{"formula": "amorphous SiO2 with 4.1 OH per nm²", "case": "reaction [C4H10O3P]* + Ru(dmbd)(CO)3 → [C4H10O3P]Ru(dmbd)(CO)2* + CO (Ru(dmbd)(CO)3 = tricarbonyl(2,3-dimethylbutadiene)ruthenium) at a full inhibitor layer of butylphosphonic acid (bound by BuPO3H2 + OH* → PC4H10O3* + H2O; 3.4 per nm²), less one molecule per cell,, 1.45 nm² cell, gas at 10 Pa", "xc": "transition-state theory on r²SCAN+rVV10", "remark": "not checked against measurements; a higher saddle may lie on the way; an unconfirmed saddle; one patch of a glass that a learned potential made; the reference layer relaxed to a lower form; the slab has a lower form; with estimated vibrations", "Arrhenius E_a of the reaction from the adsorbed state at 250 °C [eV]": 1.71, "log10 A (s⁻¹), reaction from the adsorbed state, 250 °C": 13.7, "log10 of the rate constant from the adsorbed state in s⁻¹ at 250 °C": -2.8, "log10 of the backward rate constant (s⁻¹) at 250 °C": 11.1, "log10 of the reactive sticking probability at 250 °C": -14.5}